Simulation summary

[PBEsol] Pt (platinum), (110)-oriented surface, 4.2 Å thick film: surface energy = 2.42 J/m² [lab value: Pt (Fm-3m): mean surface energy 2.28 J/m² (polycrystal)]
[rev-vdW-DF2] HfN (space group P63mc), (11-20) surface, 8.6 Å film: surface energy = 1.37 J/m²
[PET-MAD-S 1.6 (machine-learned potential)] ZrTiN2 (space group R-3m), (10-10) surface, 4.5 Å film: surface energy = 2.77 J/m²
[PBEsol] intermetallic HgSn3(0001) slab (space group P6_3/mmc, no. 194), 5.5 Å thick film: mean distance to the nearest neighbour = 3.212 Å, distance between the film's outermost nuclei = 2.728 Å, shortest distance between two atoms = 3.195 Å
[PBE] ordered Hf0.5Ti0.5N (space group P4/mmm, no. 123): volume = 10.7 Å³ per atom
[PBEsol] CoAl (cobalt monoaluminide) (space group R-3m, no. 166), neutral Co monovacancy (V_Co), 32-site supercell, μ_Al at the Al-rich limit: defect formation energy = 0.99 eV
[PBE] ZnSnP2 (space group P-4m2), Ge substituting for P, 1 in 16: lattice constant a = 4.051 Å, lattice constant c = 5.698 Å, mean distance from the doped site to its 4 nearest neighbours = 2.542 Å, change in volume per atom = 0.768 %
[PBEsol] CdSnF6 (space group R-3), Ga substituting for Cd, 1 in 4: calculated widest gap near the Fermi level = 3.271 eV, calculated gap between filled and empty levels = 0.000 eV
[r2SCAN] CuZn2As2O8 (space group P-1), (001) surface, 12.6 Å film: net moment = 0.08 μB per atom
[PBE] TiSiO4 (titanium orthosilicate) (space group Cmmm, no. 65), (100)-oriented surface, 6.3 Å thick film: surface energy = 0.34 J/m²
[r2SCAN] NaYSeS (space group Cm): volume = 24.1 Å³ per atom
[PET-OMat-S (machine-learned potential)] ordered Mg0.25Cd0.25Zn0.5O (space group Pm, no. 6), neutral H interstitial defect (H_i), 32-atom supercell, elemental reference states: defect formation energy = 0.54 eV